Computed values

Within HSE06-D3(BJ)//r²SCAN+rVV10, the reaction O-H* + SiH2Me2 → O-SiHMe2* + H2 (first ligand exchange) on low-cristobalite SiO2(101) carrying 4.9 single (Q³) SiOH groups per 100 Å² (calculated in a cell of 1.63 square nanometers) is found to have a lowest unoccupied eigenvalue of the final-state slab (E_vac = 0, any gas-phase product removed) of -1.24 eV.